Calculated properties

## silicon carbide (P6$_3$/mmc)
PET-OMAD-S (machine-learned potential) results
ΔE (vs. P3m1 phase): 724.5 meV/atom